DFT results

* amorphous InGaZnO4 (cooled at 3 K/ps), O atom (bonded to 1 In, 1 Ga and 2 Zn; 2.77 Å from the defect) at an O vacancy (charge 0; the missing O was bonded to 3 Ga; nearest metals Ga at 1.7 Å, Ga at 1.9 Å, Ga at 2.4 Å, Ga at 2.8 Å and Zn at 3.3 Å): DFT (r2SCAN) (remark: such values missed their lab check; a learned potential made the glass) quadrupole coupling C_Q of ¹⁷O -3.94 MHz, field-gradient asymmetry η 0.49